dicalcium cuprate (Ca2CuO3) (space group Immm), -3% uniaxial deformation along [100], cell otherwise fixed by PET-OMat-S (machine-learned potential) → strain energy per atom 6.421 meV atom⁻¹, uniaxial stress (tension positive) -5.546 GPa